Computed values

MS0 predicts that La2 Sb4 Zn1 (space group P4̄m2, #115) has a DOS within ~0.2 eV of EF of 0.356 states/eV per atom.

rMS-RPBEl gives Ru2NiPtSi2 (space group P4/mmm) a DOS within ~0.2 eV of EF of 0.787 states/eV per atom.

HISS+SOC gives Al5 Ru2 Ta1 (space group I4/mmm, #139) (P = 6 GPa) a DOS within ~0.2 eV of EF of 0.444 states/eV per atom.

DFT-LDA gives Mo1 Si2 W2 (space group P4/mbm, #127) (remark: doubtful) a DOS within ~0.2 eV of EF of 0.502 states/eV per atom.

DFT (PBEsol) gives Pb1 Ti2 (space group Cmcm, #63) a DOS within ~0.2 eV of EF of 1.171 states/eV per atom.

GW (G₀W₀@PBE) predicts that cubic titanium trialuminide (-3% strain applied along the [110] axis) has a DOS within ~0.2 eV of EF of 0.597 states/eV per atom and a Fermi velocity averaged over the Fermi surface of 5.246 10⁵ m/s.

BLYP gives Co4 Ga1 Mn3 (space group P4/mmm, #123) a DOS within ~0.2 eV of EF of 0.692 states/eV per atom, an electron spin polarization in an energy window around EF of 85.75 % and a maximum local spin moment of 2.786 μB.

rev-vdW-DF2 predicts that WSbBi (space group I4/mmm) has a DOS within ~0.2 eV of EF of 0.491 states/eV per atom.

WC gives CoAsS (space group Pmn21) a DOS within ~0.2 eV of EF of 0.091 states/eV per atom.

DFT (PBEsol) gives Al5 Nb1 Rh1 (space group P4/mmm, #123) a DOS within ~0.2 eV of EF of 0.482 states/eV per atom, a shear modulus (VRH average) of 70.61 GPa, a Young's modulus (Voigt–Reuss–Hill average) of 180.2 GPa, an elastic stiffness coefficient c11 of 223.7 GPa, an elastic stiffness coefficient c12 of 76.72 GPa and an elastic stiffness coefficient c13 of 89.64 GPa.

r2SCAN+SOC predicts that Al3 Mg1 Sr1 (space group I4̄m2, #119) has a DOS within ~0.2 eV of EF of 0.248 states/eV per atom.

MVS gives Rh3 Ti1 (space group Pm3̄m, #221) (remark: doubtful: the k-mesh, or the interpolation on it, may be too coarse) a DOS within ~0.2 eV of EF of 0.941 states/eV per atom.

r2SCAN+SOC gives HfFe2 (space group Fd-3m) (spins up-up-down-down) a DOS within ~0.2 eV of EF of 1.017 states/eV per atom, a maximum local spin moment of 1.684 μB and a maximum absolute local orbital moment of 0.038 μB.

DFT (PBEsol) predicts that Ga1 Ge3 Mn4 (space group R3, #146) has a DOS within ~0.2 eV of EF of 0.820 states/eV per atom, an electron spin polarization in an energy window around EF of 15.17 % and a maximum local spin moment of 1.728 μB.

r2SCAN meta-GGA predicts that Co1 Ni2 Pt1 Si4 (space group I4mm, #107) has a DOS within ~0.2 eV of EF of 0.291 states/eV per atom, a shear modulus (VRH average) of 67.53 GPa, a Young's modulus (Voigt–Reuss–Hill average) of 179.3 GPa, an elastic stiffness coefficient c11 of 275.4 GPa, an elastic stiffness coefficient c12 of 165.7 GPa and an elastic stiffness coefficient c13 of 116.9 GPa.

AM05 gives Co3 Mo3 Ni2 (space group Pmm2, #25) a DOS within ~0.2 eV of EF of 1.115 states/eV per atom, an electron spin polarization in an energy window around EF of -28.24 % and a maximum local spin moment of 1.431 μB.

r2SCAN+rVV10 gives NiCo2Cu2Al (space group Imm2) a DOS within ~0.2 eV of EF of 0.565 states/eV per atom, an electron spin polarization in an energy window around EF of -44.83 % and a maximum local spin moment of 1.803 μB.

MS1 predicts that Ti6AlGaN2 (space group Amm2) has a DOS within ~0.2 eV of EF of 0.572 states/eV per atom.

HSE06 hybrid DFT gives IrNi6Au (space group P4/mmm) a DOS within ~0.2 eV of EF of 0.315 states/eV per atom, an electron spin polarization in an energy window around EF of -35.99 % and a maximum local spin moment of 1.073 μB.

DFT (PBEsol) predicts that In4 Mn3 Pd1 Y2 (space group P4̄m2, #115) has a DOS within ~0.2 eV of EF of 0.781 states/eV per atom, an electron spin polarization in an energy window around EF of -24.91 % and a maximum local spin moment of 3.810 μB.

rev-vdW-DF2 gives Ge2 Mn1 Te4 (space group R3̄m, #166) (ε_biax = +0.5% in the (0001) plane) a DOS within ~0.2 eV of EF of 0.540 states/eV per atom, an electron spin polarization in an energy window around EF of 15.13 %, a maximum local spin moment of 3.232 μB and a mean biaxial stress (tension positive) of 0.374 GPa.

HSE06 hybrid DFT predicts that Co5 Mo2 Ni1 (space group Amm2, #38) has a DOS within ~0.2 eV of EF of 0.415 states/eV per atom, an electron spin polarization in an energy window around EF of 53.95 % and a maximum local spin moment of 1.499 μB.

DFT (PBEsol) predicts that ordered LaPd₂Ga₀.₅Al₁.₅ (space group P4̄m2, #115) (-3.6% strain applied along the [001] axis) (remark: doubtful) has a DOS within ~0.2 eV of EF of 0.603 states/eV per atom and an E_strain of 3.532 meV atom⁻¹.

DFT (PBEsol) gives Bi1 Cu3 O4 (space group I4̄2m, #121) a DOS within ~0.2 eV of EF of 0.659 states/eV per atom, an electron spin polarization in an energy window around EF of -32.63 % and a maximum local spin moment of 0.225 μB.

r2SCAN meta-GGA gives Au3 Mg4 (space group I4/mmm, #139) (+3.6% (110) biaxial strain, out-of-plane dimension fixed) a DOS within ~0.2 eV of EF of 0.307 states/eV per atom, an E_strain of 23.91 meV atom⁻¹ and a mean biaxial stress (tension positive) of 5.158 GPa.

HSE06 hybrid DFT gives Ca6In2O (space group Fm-3m) (+1% biaxial strain in the (110) plane) a DOS within ~0.2 eV of EF of 0.884 states/eV per atom, an E_strain of 1.291 meV atom⁻¹ and a mean biaxial stress (tension positive) of 0.732 GPa.

DFT (PBEsol) predicts that Co2 Hf2 In1 Ir2 Sn1 (space group P4̄m2, #115) (keeping the Hf₂Ir₂Co₂ZnIn lattice) has a DOS within ~0.2 eV of EF of 0.533 states/eV per atom, an electron spin polarization in an energy window around EF of 1.29 % and a maximum local spin moment of 1.137 μB.

HSE06 hybrid DFT predicts that B3 C1 Fe1 Mn3 (space group Pm, #6) (ε_biax = +0.8% in the (001) plane) (remark: doubtful: it relaxed to a cell whose proportions differ from the given one's by over 8%) has a DOS within ~0.2 eV of EF of 0.222 states/eV per atom, an electron spin polarization in an energy window around EF of -11.55 %, a maximum local spin moment of 3.464 μB, an E_strain of 1.345 meV atom⁻¹ and a mean biaxial stress (tension positive) of 3.047 GPa.

v2-sregTM predicts that Ag2 Ir1 Mo2 Pt3 (space group Pmm2, #25) (keeping the Mo₂IrCo₂Pt₃ lattice) has a DOS within ~0.2 eV of EF of 0.832 states/eV per atom.

DFT (PBEsol) gives Ir1 Mn1 Pt1 Ti1 (space group Pmmm, #47) (keeping the TiMnCoPt lattice) a DOS within ~0.2 eV of EF of 0.779 states/eV per atom, a Fermi velocity averaged over the Fermi surface of 4.071 10⁵ m/s, an electron spin polarization in an energy window around EF of -38.20 %, a maximum local spin moment of 2.239 μB and an orbital moment m_orb of the most strongly magnetic element of 0.075 μB.

HSE06 hybrid DFT gives Au8 Mo1 (space group I4/mmm, #139) (keeping the MoIr₈ lattice) a DOS within ~0.2 eV of EF of 0.391 states/eV per atom, an electron spin polarization in an energy window around EF of -11.22 % and a maximum local spin moment of 2.349 μB.

rev-vdW-DF2 gives TiMo2S6 (space group Cm) (-2% biaxial strain in the (100) plane) a DOS within ~0.2 eV of EF of 0.452 states/eV per atom, an E_strain of 6.652 meV atom⁻¹ and a mean biaxial stress (tension positive) of -2.927 GPa.